Calculated properties

reaction Mo(PhEt)2* + O* → Mo(cyclo[C(CHCH3)CHCHCHCHCH])(PhEt)* + OH* on Mo(321), PhEt: ethylbenzene | harmonic transition-state theory on r2SCAN+rVV10//rev-vdW-DF2 (remark: the same calculation in rev-vdW-DF2 missed its lab check on barriers; close to its periodic image, so may depend on the cell's size; the barrier may be too low, as DFT didn't follow the whole path) | log10(k_rev/s⁻¹) at 300 °C, per site at unit coverages: 0.6
α-Al2O3 | PBEsol | on-site force constant of O along the softest direction: 11.6 eV/Å² | intermediate principal on-site spring constant k_mid of oxygen: 18.5 eV/Å² | maximum principal value of the onsite force-constant tensor Φii of the oxygen atom: 23.9 eV/Å²
gas-phase bond fission of ZrCl2I yielding ZrCl2 + I | ωB97M-V//ωB97X-D3(BJ) (remark: not checked against measurements) | bond cleavage energy at 0 K: 3.68 eV
HfSiO4 (space group I41/amd), N on O's site next to a vacancy of O, charge +1 | r2SCAN (remark: such values missed their lab check) | ΔEB(O 1s) w.r.t. perfect bulk (initial-state approx., 1 atom, 5.7 Å from defect center): 0.63 eV
the reaction 3 IrF6(g) + 11/2 SiH2Cl2(g) → Ir3Si(s) + 9/2 SiF4(g) + 11 HCl(g) | ωB97M-V with measured sublimation enthalpies and rev-vdW-DF2's formation energy of the solid (remark: this method missed its lab check) | 298 K reaction enthalpy: -39.42 eV
Rh_5 adsorbed on F-covered α-cristobalite SiO2(101) (4.9 F/nm²), lowest form found, unreacted with the surface | PBEsol (remark: the same calculation in r2SCAN+rVV10 missed its lab check; rests on an intact structure that is metastable against reacting with the surface) | formation energy per metal atom (reference: bulk metal): 3.00 eV | cluster binding energy per atom with respect to atoms in vacuum (> 0 if bound): 3.67 eV | dissociation energy into adsorbed 3-atom and 2-atom clusters: 5.62 eV
gas-phase dissociation InEt2⁻ → InEt⁻ + C2H5 | ωB97M-V//ωB97X-D3(BJ) (remark: not checked against measurements) | ΔE_diss(0 K): 2.04 eV
amorphous-phase InGaZnO4, H atom (neighbours Zn at 1.80 Å (which has 4 O); nearest O at 2.31 and 2.42 Å) with the most spin in its sphere at interstitial H (charge 0; as H on metal; nearest metals Zn at 1.8 Å, Ga at 2.5 Å, Ga at 2.6 Å, Ga at 2.8 Å and Zn at 2.9 Å) | LAK on r2SCAN geometries (remark: a learned potential made the glass; the structure isn't a minimum in HSE06; this form is never the stable one in HSE06) | s contribution to the local spin moment in the PAW sphere: 0.280 electrons
cleavage of free YCl3(PH3)⁺ into YCl3 and PH3 with the charge remaining on YCl3 | ωB97M-V//ωB97X-D3(BJ) (remark: not checked against measurements) | ΔE_diss(0 K): 1.65 eV
the gas-phase dissociation Hf(NMe2)(OEt) → Hf(OEt) + NMe2 | r2SCAN-D4//ωB97X-D3(BJ) (remark: not checked against measurements) | bond cleavage energy at 0 K: 3.59 eV
Si-I, B-S pair (B_Si–S_Si), charge 0, spin 1/2, about C3v symmetry, nucleus: Si with 4 Si at 2.35 to 2.36 Å, 5.58 Å from the atom with the most spin, mean of 3 alike | PBEsol on HSE06 geometries (remark: probably depends on the cell's size; the isotropic part lacks core polarization) | A_iso(²⁹Si): -21.6 MHz | b(²⁹Si) (A∥ = a + 2b): -0.70 MHz
Si(OH)3(CH3) + H3PO4 → Si(OH)2(CH3)(OP(O)(OH)2) + H2O in water, undissociated molecules at 1 mol/L in pure water, no explicit solvent | ωB97M-V/C-PCM//B3LYP-D4 (remark: checked against only a few measurements) | reaction Gibbs energy ΔrG at 25 °C: -1.8 kJ/mol
H dopant at a twin boundary on the (21-31) plane of hcp ruthenium, 1.07 solute atoms per nm² | PBEsol (remark: the same calculation in r2SCAN missed its lab check) | ΔE_seg of the lowest-energy segregation site vs. the most stable bulk Ru site (negative = favourable): -0.42 eV
gaseous Hf(SiH3)4⁺, doublet, rearranged, cation of: tetrakis(silyl)hafnium | ωB97X-D3(BJ) | energy of zero-point vibrations: 2.689 eV
reaction of HF with In(OH)2(H2O)–PH2 (model compound for InP) that cleaves the In–P linkage in aqueous solution, no further explicit waters, etchant at 1 mol/L, an alternative to the lowest path found, a path on which the metal first binds the new group | LC-ωPBE-D3(BJ)/SMD//B3LYP-D4 (remark: this method missed its lab check; the metal has fewer neighbors than in many solids, so may react far more easily than its film; the metal may hold too few waters; ωB97M-V's barriers on metals are below measured ones) | Δ‡G at 25 °C (greatest increase from the reactants or any preceding local minimum): 88.7 kJ/mol
wurtzite AlN with Sr on 25% of the cation sites and Hf on 25% of the cation sites, stress-free, one quasi-random Al24Sr12Hf12N48 cell | r2SCAN | c-axis longitudinal speed of sound under open-circuit conditions: 5.66 km/s
Hf0.5Zr0.5O2:Lu,Ta (12.5 and 12.5 cat%, respectively) in the monoclinic P21/c phase, stress-free, one quasi-random Hf12Zr12Lu4Ta4O64 cell | HSE06 on r2SCAN+rVV10 geometries (remark: not checked against measurements) | E_HOMO − E_HOMO(polar Pca2_1 phase), anion-aligned: 0.01 eV | conduction band minimum relative to that of the polar Pca21 phase (aligned at the anions): -0.20 eV
O vacancy near the interface of amorphous SiO2 on rutile SnO2(101), 0.3 Å into the rutile SnO2 from interface 1, total charge +1, reaction: H in the O vacancy → the vacancy + H on a nearby anion | HSE06 + transition-state theory with a kT/h prefactor (remark: one path at one site in one model; not checked against measurements) | log10(k_forward [s⁻¹]), ZPE included, at 125 °C: 2.3 | log10(k_forward [s⁻¹]), ZPE included, at 400 °C: 6.9
bare GaN(10-10), C atom (in C4H12NSi; bonded to 3 H and Si; one of 2 alike) of reacted SiMe3(NMe2) (split into C4H12NSi (on Ga and N) and CH3 (on Ga)), coverage 1.01 per nm² | r2SCAN on r2SCAN+rVV10 geometries (remark: other products may be lower) | ground-state Bader charge of C: -0.81 e | atoms-in-molecules (AIM) charge on C with the core vacancy present and its charge counted: -1.44 e | adsorbate Bader electron gain in the core-hole state (overstates charge transfer): 0.18
amorphous Y2O3 (a-Y2O3) | HSE06 on r2SCAN+rVV10 cells (remark: a learned potential made the glass) | calculated band gap including tail states: 5.28 eV
the aqueous half-reaction [Sn(C6H4O2)(OH)2(H2O)2] + 2 H⁺ + 2 e⁻ ⇌ [Sn(C6H4O2)(H2O)2] + 2 H2O, ligand, in any protonation state: catecholate | LC-ωPBE-D3(BJ)/SMD//B3LYP-D4 with no outer waters (remark: the same calculation in ωB97M-V/SMD missed its lab check; the method's mean absolute error on like measurements is 0.44 V) | standard electrode potential relative to the standard hydrogen electrode (SHE): 0.23 V
Fe_Mo point defect in suspended monolayer 2H-MoSe2 | rev-vdW-DF2 (remark: its spin or shape changed in this method; such values missed their lab check) | charge-state transition level (2+/+) referenced to the VBM: -0.48 eV | charge-state transition level (2+/+) under the CBM: 1.97 eV | vacuum-referenced (+2/+1) charge transition level: -6.01 eV | charge-state transition level (+/0) referenced to the VBM: 0.34 eV | charge-state transition level (+/0) under the CBM: 1.16 eV | vacuum-referenced (+1/0) charge transition level: -5.20 eV
amorphous In-Ga oxide (In:Ga = 3:1), O atom (neighbours Ga at 1.89 Å (which has 5 O), In at 2.16 Å (5 O), In at 2.22 Å (6 O), In at 2.25 Å (5 O); 3.89 Å from the defect) at an O vacancy (charge +2; the missing O was bonded to 1 In and 2 Ga; nearest metals Ga at 2.1 Å, In at 2.3 Å, Ga at 2.8 Å, In at 3.4 Å and Ga at 3.4 Å) | r2SCAN (remark: such values missed their lab check; a learned potential made the glass; includes a lasting rearrangement of the glass) | C_Q (e²qQ/h) of ¹⁷O: -2.24 MHz | ηQ: 0.56
C dangling bond back-bonded to three Si atoms near the interface of SiO2 on the polar (0001) and (000-1) faces of 4H-SiC, 0.8 Å into the 4H-SiC from interface 2, the C face, (000-1), of 4H-SiC against SiO2, total charge 0, reaction: C• + H2O → C-OH + H | HSE06 + transition-state theory with a kT/h prefactor (remark: one path at one site in one model; the released atom ends up bonded, not free; an end point may not be fully relaxed; not checked against measurements) | decadic logarithm of the ZPVE-corrected rate constant of the reverse reaction in s⁻¹ at 125 °C: 4.4 | decadic logarithm of the ZPVE-corrected rate constant of the reverse reaction in s⁻¹ at 400 °C: 8.1
indium zinc oxide (amorphous, 1 In per 5 Zn), In atom (bonded to 6 O; 3.49 Å from the defect) at an O vacancy holding one H (charge -1; as H on metal; the missing O was bonded to 4 Zn; nearest metals Zn at 1.8 Å, Zn at 1.9 Å, Zn at 2.4 Å, Zn at 2.6 Å and Zn at 3.2 Å) | r2SCAN (remark: such values missed their lab check, which had only other elements; a learned potential made the glass; it may ionize in a larger cell; metals trap two of the electrons, and in HSE06 such forms are almost never as stable as charge +1) | ¹¹⁵In nuclear quadrupole coupling constant (C_Q): -227 MHz | ηQ: 0.21
amorphous oxide with a metal composition of In:Ga:Zn = 3:2:1, O atom (bonded to 1 In, 1 Ga and 2 Zn at 2.04 to 2.24 Å), defect-free, quenched sample 2 | LAK on r2SCAN geometries (remark: such values missed their lab check; a learned potential made the glass) | C_Q (e²qQ/h) of ¹⁷O: -1.08 MHz
isolated neutral Rb–Rb diatomic system, lowest electronic state found, relative to the separate atoms | scalar-relativistic r2SCAN (remark: not checked against measurements) | interaction potential at an internuclear distance of 1.3 Å: 71.70 eV | interaction potential at an internuclear distance of 1.4 Å: 51.83 eV | interaction potential at an internuclear distance of 1.5 Å: 37.55 eV | interaction potential at an internuclear distance of 1.6 Å: 27.38 eV | interaction potential at an internuclear distance of 1.8 Å: 14.68 eV | interaction potential at an internuclear distance of 2 Å: 7.909 eV
CsCl-type RuAl(110) / about 10 Å of melt-quenched Ti2ON / CsCl-type RuAl(110) junction, the lowest in energy of 3 small samples, listed from the bottom up, close-packed rows parallel | LAK + Landauer transport (remark: the same calculation in r2SCAN missed its lab check on sharp joins of pure metals; a learned potential made the glass; the film is partly ordered) | resistance-area product: 8.14 fΩ m² | mean reflection coefficient for electrons: 91.7 % | areal Landauer conductance: 0.1127 ×10¹⁵ S/m²
SiC (space group P6_3mc), Ga on Si's site at the quadruple Shockley stacking fault (4,4) on (0001), 4H polytype, Zhdanov numbers counted towards the Si face, charge -1 | PBEsol on rescaled r2SCAN geometries (VASP) (remark: not checked against measurements; uncertain by about 0.01 eV from the potential step across the fault) | segregation energy (on the site nearest the fault plane, negative if bound, from the bulk's hexagonal site, from the side of the polar fault on which the guest's energy is lower): 0.129 eV
gaseous TiCl3(OPh), name: trichloro(phenoxo)titanium | B2GP-PLYP-D3(BJ)//ωB97X-D3(BJ) (remark: not checked against measurements) | vertical IE: 9.12 eV | first adiabatic ionization energy: 8.66 eV | vertical electron affinity: 1.58 eV | adiabatic electron affinity (AEA): 2.29 eV | VDE of the anion: 2.74 eV
RuAl (space group Pm-3m), in shear on (112) along [-1-11], other stresses relaxed | PBEsol (remark: not checked against measurements; in r2SCAN an instability sets in before the peak) | engineering shear strain γm corresponding to the stress maximum: 22.2 %
La-doped polar orthorhombic Hf0.5Zr0.5O2 (Pca2₁) with La on 6.25% of cation sites and charge-compensating vacancies on 1.56% of O sites, (001) film at 0% biaxial strain, one quasi-random Hf15Zr15La2O63 cell, uniform polarization reversal through the tetragonal structure | r2SCAN (remark: the same calculation in r2SCAN+rVV10 missed its lab check; the tetragonal structure is distorted; real films switch at far lower fields) | intrinsic coercive field from max. dE/dP along the path, forward switching: 9.8 MV/cm | ideal coercive field from the steepest point of the switching energy profile, backward: 6.6 MV/cm